DFT results

Task: estimate the PET-OMat-S (machine-learned potential) result for DyCuP2 in I-4m2.
Answer: formation energy -0.81 eV atom⁻¹

Task: estimate the DFT-HSE06 result for ZrMoGe4 in Cmmm (on the lattice of WMoGe4).
Answer: calculated E$_g$ 0.00 eV

Task: estimate the DFT-PBEsol result for Bi$_2$O$_2$Te (bismuth oxytelluride) in I4/mmm (remark: without LO-TO splitting).
Answer: highest Γ-point phonon frequency 394 1/cm

Q: What does PET-OMat-S (machine-learned potential) give for NiPdZn$_2$As$_2$ in P-4m2 (+0.75% uniaxial strain along [100]) (remark: without LO-TO splitting)?
A: The highest Γ-point phonon frequency is 216 1/cm.

Task: estimate the DFT-r2SCAN result for CsRbLi$_2$Hg$_2$Se$_4$ in Cmm2 (on the lattice of CsRbLi2Hg2Te4) (remark: without LO-TO splitting).
Answer: highest Γ-point phonon frequency 302 1/cm

Task: estimate the r2SCAN+D3(BJ)-ATM result for CsRb$_2$AuC$_4$N$_4$ in Cc.
Answer: mean high-frequency relative permittivity 2.532 and directionally averaged long-wavelength refractive index 1.591

Q: What does DFT-HSE06 give for perovskite lanthanum lutetium oxide?
A: The lowest optical-branch frequency at the BZ center (negative for an imaginary mode) is 74.48 1/cm.

Q: What does DFT-r2SCAN give for Tl$_2$SnPbSe$_3$ in Cm (on the lattice of Tl2SnPbS3) (remark: without LO-TO splitting)?
A: The highest Γ-point phonon frequency is 177 1/cm.

Task: estimate the DFT-PBEsol result for SnGe$_5$Se$_5$Te in P3m1.
Answer: calculated E$_g$ (direct) 0.279 eV

Task: estimate the DFT-r2SCAN result for PtTe$_5$ in P2/m (+1.12% shear strain between [010] and [100]) (remark: without LO-TO splitting).
Answer: highest Γ-point phonon frequency 161 1/cm

Task: estimate the DFT (LDA) result for Hf$_2$RhAu in P4/mmm (remark: doubtful: it includes the strain energy of another functional's geometry).
Answer: formation energy -0.66 eV atom⁻¹

Task: estimate the DFT-HSE06 result for Hg3Zn2SeTe4 in R3m.
Answer: effective mass of electrons 0.04 m0